Computed values

Q: What does r2SCAN+rVV10 give for Ba6P2SBr2 (space group C2/m)?
A: The volume is 38.6 Å³/atom.